Calculated properties

Within RPBE, the (0001) surface of Cu13Be3Ge2 (P-6m2) is found to have an adsorption energy of Cl by RPBE of -0.98 eV, an adsorption energy of OH by RPBE of -1.43 eV and an adsorption energy of Cl less that of OH by RPBE of 0.45 eV.

Within DFT (r2SCAN), SmRhIn (P-62m) is found to have a density of 9.35 g/cm³, an energy above competing phases of 6 meV/atom and a states at Fermi level of 0.65 per eV per atom.

Ca2CoAlCr2O8 (P21/c) was studied in DFT (r2SCAN), where its density equals 4.81 g/cm³, its energy above competing phases equals 28 meV/atom and its cohesive energy equals 5.67 eV/atom.

CaTh(AsO4)2 (I-4m2) was studied in DFT (r2SCAN), where its density equals 5.45 g/cm³ and its cohesive energy equals 5.55 eV/atom. In experiments on Ca0.5Th0.5AsO4 (alloy, zircon, I41/amd), the density is 5.489 g/cm³ (X-ray density from lattice constants).

Within DFT (r2SCAN), CuSc7Zr4N12 (R-3m) is found to have a bulk modulus of 213 GPa.

Hg3CdSe4 (Pmn21) was studied in r2SCAN+rVV10, where its shear modulus equals 12 GPa and its Young's modulus equals 35 GPa.

Within the study of a defect (r2SCAN, against HSE06's band edges), the point defect H_i in HgZn3Te4 (I-42m) is found to have a defect's formation energy in mid-gap, under the growth that favours it of 1.81 eV.

Within r2SCAN+U (on a learned potential's structures, which DFT didn't relax again where its forces were small, with any size correction from that potential's own relaxations), Ba4Cu3O7 (P42/mmc) (ion: O, by: vacancy, directions: 3) (remark: here with no correction for the supercell's size) is found to have a migration barrier for O by vacancies in all three directions of 1.00 eV.

petedunnite (CaZnSi2O6) (C2/c) was studied in DFT (r2SCAN), where its energy of formation equals -2.87 eV/atom.

Within DFT (PBEsol), ScHf2Ti6N11 (C2/m) is found to have a shear modulus of 143 GPa and a Young's modulus of 355 GPa.

Interstitial H in Ga2Si2O7 (C2/c) was studied in the study of a defect (r2SCAN, against HSE06's band edges), where its defect's formation energy in mid-gap, under the growth that favours it equals 0.55 eV.

Sc6Cu3Ga (P4/nmm) was studied in DFT (r2SCAN) (remark: the magnetic order is undecided), where its largest atomic moment equals 0.64 μB, its magnetisation equals 0.09 T, its size of the spin polarisation at Fermi level equals 8 % and its lead of parallel spins over the best other order equals -4 meV per magnetic atom.

Within HSE06+D3, CoSiN2 (I-42d) is found to have a calculated band gap of 3.19 eV.

Within DFT (r2SCAN), BiAsO4 (P21/m) is found to have a net moment of 0.00 μB/atom.

The (100) surface of Ba3Nb4O12 (Im-3m) was studied in DFT (r2SCAN), where its adsorption energy of whole H2 in r2SCAN equals -0.20 eV.

Within DFT (r2SCAN), Nb7N9 (P3121) is found to have a cohesive energy of 6.67 eV/atom and a states at Fermi level of 0.352 per eV per atom.

The (310) surface of Re6C2N (Cmcm) was studied in DFT (r2SCAN), where its work function equals 4.89 eV.

CaLaRu4Si4 (P4/mmm) was studied in DFT (r2SCAN), where its density equals 6.64 g/cm³, its energy above competing phases equals 4 meV/atom, its cohesive energy equals 5.85 eV/atom and its states at Fermi level equals 0.44 per eV per atom.

LiGaO2 (I41/amd) was studied in hybrid DFT (HSE06), where its calculated band gap equals 5.30 eV. In experiments on LiGaO2 (Pna21), the band gap is 5.2 eV.

Within DD-RSH-CAM with spin-orbit coupling, Na2HgGeO4 (Pmn21) is found to have a calculated band gap of 4.50 eV.

Within r2SCAN+rVV10, Na15SrO(CN2)7(OH) (Cm) is found to have a hole self-trapping energy of 0.85 eV and a depth of the self-trapped hole's level of 1.92 eV.

Within DFT (r2SCAN), Bi2Sc3Zr3N4 (Pnnm) is found to have a volume of 15.7 Å³/atom.

Within DFT (r2SCAN), Sc10Zr5Ru10Ag9Si (I4) is found to have a volume of 17.5 Å³/atom.

The (02-21) surface of BiSc2SbO6 (R3) was studied in DFT (r2SCAN), where its surface energy equals 0.98 J/m2.